Simulation summary

Ba-Au compound Ba₃Au in Pnma, no. 62 by r²SCAN -> electrons per atom (filled shells, Ba 5p) 6.0, band centre from the Fermi level (filled shells, Ba 5p) -14.52 eV, electrons per atom (filled shells, Au 5d) 9.8, band centre from the Fermi level (filled shells, Au 5d) -4.57 eV
chromium tin telluride Cr₂SnTe₄ in Fd-3m, no. 227 by r2SCAN+rVV10 -> electrons per atom (filled shells, Cr 3d) 4.9, band centre from the Fermi level (filled shells, Cr 3d) -2.55 eV, electrons per atom (filled shells, Sn 5s) 1.7, band centre from the Fermi level (filled shells, Sn 5s) -7.16 eV, electrons per atom (filled shells, Sn 5p) 2.1, electrons per atom (filled shells, Te 5s) 1.8
cesium copper scandium sulfide CsCuSc₂S₄ in Cmcm, no. 63 by r²SCAN -> electrons per atom (filled shells, Cs 5p) 6.0, band centre from the valence band top (filled shells, Cs 5p) -8.14 eV, electrons per atom (filled shells, Cu 3d) 9.7, band centre from the valence band top (filled shells, Cu 3d) -2.13 eV, electrons per atom (filled shells, Sc 3d) 1.6, electrons per atom (filled shells, S 3p) 4.9
Br1 H1 Se1 Zr1 in R3m, no. 160 by r2SCAN+rVV10 -> electrons per atom (filled shells, Zr 4d) 2.8, band centre from the valence band top (filled shells, Zr 4d) -3.29 eV, electrons per atom (filled shells, H 1s) 1.1, band centre from the valence band top (filled shells, H 1s) -4.82 eV, electrons per atom (filled shells, Se 4p) 4.4, band centre from the valence band top (filled shells, Se 4p) -1.89 eV
Cd1 Cs2 O6 Se2 in R-3m, no. 166 by r²SCAN -> electrons per atom (filled shells, Cs 5p) 6.0, band centre from the valence band top (filled shells, Cs 5p) -6.46 eV, electrons per atom (filled shells, Cd 4d) 10, band centre from the valence band top (filled shells, Cd 4d) -6.10 eV, electrons per atom (filled shells, Se 4p) 2.2, band centre from the valence band top (filled shells, Se 4p) -4.32 eV
C₁₀H₁₆N₁₀OS₂ in P-1, no. 2 by r2SCAN+rVV10 -> electrons per atom (filled shells, C 2p) 2.5, band centre from the valence band top (filled shells, C 2p) -5.79 eV, electrons per atom (filled shells, H 1s) 0.6, band centre from the valence band top (filled shells, H 1s) -7.69 eV, electrons per atom (filled shells, O 2p) 5.0, band centre from the valence band top (filled shells, O 2p) -4.12 eV
Ga2 Ir2 Mg1 Mn1 Ti2 in P-4m2, no. 115 by r²SCAN -> electrons per atom (filled shells, Ga 4s) 1.2, band centre from the Fermi level (filled shells, Ga 4s) -7.97 eV, electrons per atom (filled shells, Ga 4p) 2.9, band centre from the Fermi level (filled shells, Ga 4p) -3.85 eV
Hg2 O5 Te1 in Pna2₁, no. 33 by r²SCAN -> electrons per atom (filled shells, Hg 5d) 9.8, band centre from the valence band top (filled shells, Hg 5d) -4.94 eV, electrons per atom (filled shells, Te 5s) 0.7, band centre from the valence band top (filled shells, Te 5s) -9.85 eV, electrons per atom (filled shells, Te 5p) 1.3, band centre from the valence band top (filled shells, Te 5p) -5.55 eV
Sr-Au-In compound Sr₃AuIn₃ in C2/m, no. 12 by r²SCAN -> electrons per atom (filled shells, Au 5d) 9.7, band centre from the Fermi level (filled shells, Au 5d) -4.70 eV, electrons per atom (filled shells, In 5s) 1.5, band centre from the Fermi level (filled shells, In 5s) -5.17 eV, electrons per atom (filled shells, In 5p) 2.7, band centre from the Fermi level (filled shells, In 5p) -1.60 eV
C₆H₁₈Cl₃InO₃S₃ in P-1, no. 2 by r2SCAN+rVV10 -> electrons per atom (filled shells, In 5s) 0.7, band centre from the valence band top (filled shells, In 5s) -6.31 eV, electrons per atom (filled shells, In 5p) 0.8, band centre from the valence band top (filled shells, In 5p) -3.45 eV, electrons per atom (filled shells, H 1s) 0.6, band centre from the valence band top (filled shells, H 1s) -4.93 eV
Ti-Mo-In compound Ti₄MoIn₃ in P4/mmm, no. 123 by r²SCAN -> electrons per atom (filled shells, In 5p) 2.4, band centre from the Fermi level (filled shells, In 5p) -3.04 eV
Ca-Ag-Au-Ga compound Ca₂AgAu₃Ga₄ in P-4m2, no. 115 by r²SCAN -> electrons per atom (filled shells, Ag 4d) 9.7, band centre from the Fermi level (filled shells, Ag 4d) -5.34 eV, electrons per atom (filled shells, Au 5d) 9.6, band centre from the Fermi level (filled shells, Au 5d) -5.26 eV, electrons per atom (filled shells, Ga 4s) 1.4, band centre from the Fermi level (filled shells, Ga 4s) -6.50 eV
strontium scandium molybdenum oxide Sr₂ScMoO₆ in C2/m, no. 12 by r2SCAN+U -> electrons per atom (filled shells, Sc 3d) 1.3, band centre from the valence band top (filled shells, Sc 3d) -4.05 eV, electrons per atom (filled shells, Mo 4d) 3.5, band centre from the valence band top (filled shells, Mo 4d) -5.00 eV, electrons per atom (filled shells, O 2p) 5.1, band centre from the valence band top (filled shells, O 2p) -3.53 eV
Au2 Bi1 Ge1 in Pmmn, no. 59 by r²SCAN -> electrons per atom (filled shells, Au 5d) 9.6, band centre from the Fermi level (filled shells, Au 5d) -5.01 eV, electrons per atom (filled shells, Ge 4s) 1.7, band centre from the Fermi level (filled shells, Ge 4s) -8.33 eV, electrons per atom (filled shells, Ge 4p) 2.8, band centre from the Fermi level (filled shells, Ge 4p) -3.62 eV
thallium tungsten molybdenum oxide TlW₂MoO₈ in P-3m1, no. 164 by r2SCAN+U -> electrons per atom (filled shells, Tl 6s) 1.9, band centre from the valence band top (filled shells, Tl 6s) -3.41 eV, electrons per atom (filled shells, Tl 6p) 0.4, band centre from the valence band top (filled shells, Tl 6p) -4.11 eV, electrons per atom (filled shells, W 5d) 3.1, band centre from the valence band top (filled shells, W 5d) -5.13 eV
Ba6Fe25S27 in P-4m2 by r²SCAN -> electrons per atom (filled shells, Ba 5p) 6.0, band centre from the valence band top (filled shells, Ba 5p) -13.97 eV, electrons per atom (filled shells, Fe 3d) 6.6, band centre from the valence band top (filled shells, Fe 3d) -3.20 eV, electrons per atom (filled shells, S 3p) 5.0, band centre from the valence band top (filled shells, S 3p) -4.55 eV
Cs1 F3 O1 V1 in Pbam, no. 55 by r2SCAN+U -> electrons per atom (filled shells, Cs 5p) 6.0, band centre from the valence band top (filled shells, Cs 5p) -7.01 eV, electrons per atom (filled shells, V 3d) 2.9, band centre from the valence band top (filled shells, V 3d) -3.23 eV, electrons per atom (filled shells, O 2p) 4.6, band centre from the valence band top (filled shells, O 2p) -3.06 eV
C₇H₂NBr₂Cl in P2₁/m, no. 11 by r2SCAN+rVV10 -> electrons per atom (filled shells, C 2p) 2.6, band centre from the valence band top (filled shells, C 2p) -5.01 eV, electrons per atom (filled shells, H 1s) 0.7, band centre from the valence band top (filled shells, H 1s) -5.99 eV, electrons per atom (filled shells, N 2p) 3.5, band centre from the valence band top (filled shells, N 2p) -3.09 eV
Cu1 Fe1 O8 P2 in P1, no. 1 by r2SCAN+U -> electrons per atom (filled shells, O 2p) 5.0, band centre from the Fermi level (filled shells, O 2p) -3.04 eV
potassium thallium indium chloride K₂TlInCl₆ in R3, no. 146 by r2SCAN+rVV10 -> electrons per atom (filled shells, K 3p) 6.0, band centre from the valence band top (filled shells, K 3p) -11.96 eV, electrons per atom (filled shells, Tl 6s) 1.9, band centre from the valence band top (filled shells, Tl 6s) -2.81 eV, electrons per atom (filled shells, Tl 6p) 0.8, electrons per atom (filled shells, In 5s) 0.8
rubidium silver sulfide Rb₂Ag₄S₃ in C2/m, no. 12 by r²SCAN -> electrons per atom (filled shells, Rb 4p) 6.0, band centre from the valence band top (filled shells, Rb 4p) -11.32 eV, electrons per atom (filled shells, Ag 4d) 9.8, band centre from the valence band top (filled shells, Ag 4d) -4.05 eV, electrons per atom (filled shells, S 3p) 5.1, band centre from the valence band top (filled shells, S 3p) -2.70 eV
C₁₈H₂₂N₄O₄ in P-1, no. 2 by r2SCAN+rVV10 -> electrons per atom (filled shells, N 2p) 3.4, band centre from the valence band top (filled shells, N 2p) -4.03 eV
V-W-Mo compound V₄W₄Mo₅ in C2/m, no. 12 by r²SCAN -> electrons per atom (filled shells, V 3d) 3.9, band centre from the Fermi level (filled shells, V 3d) -1.57 eV, electrons per atom (filled shells, W 5d) 4.9, band centre from the Fermi level (filled shells, W 5d) -2.63 eV, electrons per atom (filled shells, Mo 4d) 5.3, band centre from the Fermi level (filled shells, Mo 4d) -2.70 eV
PbFCl-type lanthanum fluorosulfide by r²SCAN -> electrons per atom (filled shells, F 2p) 5.5, band centre from the valence band top (filled shells, F 2p) -5.20 eV